DFT results

## BiSb3Se6 (P21/m)
r2SCAN results
magnetic moment: 0.00 μB/atom